DFT results

## Au₃RbTe₂ (P3̄m1, no. 164)
DFT (PBEsol) results
me*: 0.62 m_0

## NO₅V (P4/nmm, no. 129)
vdW-DF2 results
me*: 2.36 m_0

## Ga5P2As2Sb (R3m)
HISS results
me*: 0.13 m_0

## Al₂As₂Ca (R3̄m, no. 166)
optB88-vdW results
me*: 0.34 m_0

## AsBe₄K₄P₃ (Imm2, no. 44)
HSE12 results
remark: doubtful
me*: 0.43 m_0

## KY2F7 (Cmmm)
mBEEF results
me*: 0.64 m_0

## InO₈W₂Y (P3̄m1, no. 164)
DFT (r2SCAN) results
remark: doubtful
me*: 1.30 m_0

## MoGaOCl4 (C2)
r2SCAN+rVV10 results
remark: doubtful
me*: 2.01 m_0